When a C atom (in C6H17N3Sn; bonded to 3 H and N; one of 5 alike) of the adsorbed product of the step O-Sn(NMe2)3* + H → O-Sn(NMe2)2(NMeCH2)* + H2 (earlier: Sn(NMe2)4 binds at O-H and loses NMe2 as HNMe2) on hydroxylated α-cristobalite SiO2(101) (single silanols, 4.9 OH/nm²) (at a coverage of 0.61/nm²) is calculated with HSE06 ΔSCF on r2SCAN+rVV10 geometries (remark: its lab check passed, but had no case like this; the product may have lower forms), the C 1s XPS binding energy referred to the vacuum level of the surface before adsorption and calibrated to a single measured peak is 291.54 eV.

We ran HSE06 ΔSCF on r2SCAN+rVV10 geometries on a C atom (bonded to 2 H, C and Ga; one of 3 alike) of intact adsorbed GaEt3 on β-Si3N4(0001) surface with 6.0 NH2 and 6.0 NH groups per nm² (at a coverage of 0.67/nm²) (remark: its lab check passed, but had no case like this) and found that its C 1s XPS binding energy referred to the vacuum level of the surface before adsorption and calibrated to a single measured peak is 287.31 eV.

When a C atom (bonded to 3 H and C; one of 3 alike) of gaseous triethoxoaluminium (Al(OEt)3) (one molecule in free space) is calculated with r2SCAN ΔSCF on r2SCAN+rVV10 geometries (remark: its lab check passed, but lacked some of these elements), the C 1s binding energy (referenced to the vacuum level, calibrated to one measured line) is 290.50 eV, the C 1s binding energy shift relative to C bonded to 4 H in gas-phase CH4 is -0.34 eV, the initial-state contribution to the C 1s core-level shift relative to C bonded to 4 H in gas-phase CH4 is 0.23 eV and the final-state term of ΔBE(C 1s) vs. gas-phase CH4 (reference C bonded to 4 H) is -0.57 eV.

We ran PBEsol ΔSCF on r2SCAN+rVV10 geometries on a C atom (bonded to H and 2 N) of intact adsorbed imidazole on a-HfO2 (6.7 OH/nm²) (at a coverage of 0.84/nm²) (remark: its lab check passed, but had no case like this; one small patch, and a learned potential made the glass) and found that its C 1s XPS binding energy referred to the vacuum level of the surface before adsorption and calibrated to a single measured peak is 291.10 eV.